Computed values

formula; symmetry; functional; remark; excess enthalpy over a mechanical mixture of Pm-3m Sc3InN and Pm-3m Sc3InC [meV per atom]
Sc6In2CN; Fm-3m; WC; doubtful: it includes the strain energy of another functional's geometry; -9.192